Simulation summary

Q: What does DFT-r2SCAN give for C on O's site next to interstitial H in monoclinic HfO2 in P21/c (on the O site with 3 Hf neighbours at a mean 2.08 Å, net spin 0 μB at charge +1 and 1 μB at charge 0) (remark: it has rearranged away from the named sites; a lower electronic state was found; one charge is never the lowest (negative U); one vibration describes it poorly; such values missed their lab check)?
A: The Huang–Rhys factor on the q = +1 potential energy surface, starting from the q = 0 structure is 28, the effective phonon energy ħΩ in charge state +1, along the +1/0 configuration coordinate is 68 meV and the effective phonon energy ħΩ in charge state 0, along the +1/0 configuration coordinate is 48 meV.

Q: What does DD-r²SCAN give for P on Si's site in alpha-quartz SiO2 in P3221 (net spin 1 μB at charge 0 and 0 μB at charge -1, in a metastable form at charge 0) (remark: one charge is never the lowest (negative U); one vibration describes it poorly; such values missed their lab check)?
A: The Huang–Rhys factor on the q = 0 potential energy surface, starting from the q = -1 structure is 76, the effective phonon energy ħΩ in charge state 0, along the 0/-1 configuration coordinate is 49 meV, the Huang–Rhys factor on the q = -1 potential energy surface, starting from the q = 0 structure is 47, the effective phonon energy ħΩ in charge state -1, along the 0/-1 configuration coordinate is 51 meV, the full width at half maximum of the emission band at 0 K for electron capture at charge 0 is 0.54 eV and the 0 K emission peak width (FWHM) for capture of a VBM hole by the -1 charge state is 0.53 eV.

Task: estimate the HISS result for Ru in an interstitial position (Ru_i) in α-aluminium oxide (total spin moment of 2 μB in the 0 charge state and 1 μB in the -1 charge state) (remark: the spin is unsure; a lower electronic state was found; one charge is never the lowest (negative U); one vibration describes it poorly; such values missed their lab check).
Answer: Huang–Rhys factor on the q = 0 potential energy surface, starting from the q = -1 structure 87, effective phonon energy ħΩ in charge state 0, along the 0/-1 configuration coordinate 26 meV, effective phonon energy ħΩ in charge state -1, along the 0/-1 configuration coordinate 29 meV and 0 K emission peak width (FWHM) for capture of a VBM hole by the -1 charge state 0.56 eV

Task: estimate the DFT-r2SCAN result for Ag in an interstitial position (Ag_i) in β-silicon nitride (total spin moment of 0 μB in the -1 charge state and 1 μB in the -2 charge state) (remark: one charge is never the lowest (negative U); one vibration describes it poorly; from an extrapolated curve; such values missed their lab check).
Answer: Huang–Rhys factor on the q = -2 potential energy surface, starting from the q = -1 structure 47